Compound & Symmetry & System & Method & Remark & Result \\
\hline
Cs₂SbOF₅ & I4mm, no. 107 & (1 0 0) surface, 9.5 Å film & PBEsol & - & surface energy 0.11 J/m² \\
ZnLiKTe₂ & I4̄m2, no. 119 & neutral vacant potassium site, 25-atom cell & PBEsol & - & calculated widest gap near the Fermi level 1.596 eV; calculated gap between filled and empty levels 0.000 eV \\
Y6BiSe5 & C2/m & - & PBEsol & - & bulk modulus 80 GPa \\
Bi₂AuMg₆ & P6̄2m, no. 189 & (101̄0) surface, 19.8 Å film & r2SCAN & - & density of states within about 0.2 eV of the Fermi level 0.143 states/eV per atom \\
WC-type WN & - & - & SCAN & - & density of states within about 0.4 eV of the Fermi level 0.503 states/eV per atom \\
TaHfS₂Se₂ & C2/m, no. 12 & two-dimensional crystal, 2 layers & HISS & - & density of states within about 0.2 eV of the Fermi level 0.329 states/eV per atom \\
CuCaP₂ & - & (100) surface slab, about 10 Å thick (on the ordered crystal's own axes), with Y for the outermost Ca & PBEsol & - & net magnetic moment 0.02 μB per atom \\
GaCuPdO₄ & Imma, no. 74 & neutral vacant gallium site, 28-atom cell & r2SCAN-L & doubtful & net spin moment of the cell 0.301 μB; largest spin moment on one atom 0.046 μB \\
Cd₄SiGeSe₈ & Amm2, no. 38 & - & r2SCAN & - & mean distance from Si to its 4 nearest neighbours 2.283 Å \\
TaMoS4 & Pmma & sheet, 2 layers & r2SCAN & - & work function 6.14 eV \\
InSnBi & - & (100) film, about 9 Å thick, with Au for the outermost In & PBEsol & - & mean distance to the nearest neighbour 2.963 Å; height between the outermost atoms 7.117 Å; distance from a replaced site to the nearest atom of the rest of the film 2.747 Å \\
Cu₄Ag₃ & I4mm, no. 107 & - & LDA & doubtful: it includes the strain energy of another functional's geometry & formation energy 0.10 eV per atom \\